Computed values

Calculations on LaNi3Pd2 in P6/mmm with r2SCAN yield an average Bader charge of La of 1.58 e, an average Bader charge of Ni of -0.13 e and an average Bader charge of Pd of -0.59 e.
Calculations on Mg(HSeO3)2·4H2O in C2/c, no. 15 with r2SCAN+rVV10 yield an average Bader charge of Mg of 1.78 e, an average Bader charge of H of 0.65 e, an average Bader charge of Se of 2.08 e and an average Bader charge of O of -1.24 e.
With r2SCAN+rVV10, we obtain for BaHfTe3 in Pnma an average Bader charge of Ba of 1.40 e, an average Bader charge of Hf of 1.86 e and an average Bader charge of Te of -1.09 e.
With r2SCAN, we obtain for Au2PdBa2 in C2/m, no. 12 an average Bader charge of Ba of 1.29 e, an average Bader charge of Pd of -0.71 e and an average Bader charge of Au of -0.94 e.
With r2SCAN, we obtain for Rh4Ti in I4/m, no. 87 an average Bader charge of Ti of 1.54 e and an average Bader charge of Rh of -0.39 e.
Calculations on Pd4Sr2Sb3 in Cmce, no. 64 with r2SCAN yield an average Bader charge of Sr of 1.38 e, an average Bader charge of Pd of -0.60 e and an average Bader charge of Sb of -0.12 e.
Calculations on V9S8 in P1, no. 1 with r2SCAN yield an average Bader charge of V of 1.05 e and an average Bader charge of S of -1.18 e.
With r2SCAN, we obtain for GaReSi in P4/nmm, no. 129 an average Bader charge of Re of -0.74 e, an average Bader charge of Ga of 0.27 e and an average Bader charge of Si of 0.47 e.
Calculations on Na3ScNp2Se6 in C2/m with r2SCAN+rVV10 yield an average Bader charge of Na of 0.86 e, an average Bader charge of Sc of 1.81 e, an average Bader charge of Np of 1.78 e and an average Bader charge of Se of -1.33 e.
With r2SCAN+U+rVV10, we obtain for FeRb2Br4 in P-1, no. 2 an average Bader charge of Rb of 0.86 e, an average Bader charge of Fe of 1.17 e and an average Bader charge of Br of -0.72 e.
With r2SCAN, we obtain for V2Ta4Si5 in Ibam, no. 72 an average Bader charge of Ta of 0.89 e, an average Bader charge of V of 0.80 e and an average Bader charge of Si of -1.03 e.
With r2SCAN, we obtain for Pd4GeSi in Pnma, no. 62 an average Bader charge of Pd of -0.31 e, an average Bader charge of Ge of 0.41 e and an average Bader charge of Si of 0.83 e.